DFT results

| Crystal | Symmetry | System | Theory | Ionization energy [eV] |
|---|---|---|---|---|
| MgB7 | Imma | (010)-oriented surface, top layer 2 Mg, then B, from the bulk band edges | HSE | 4.58 |
| CdInAsS | R3m | (11-20)-oriented surface, top layer CdInAsS, then CdInAsS, from the bulk band edges | HSE | 5.46 |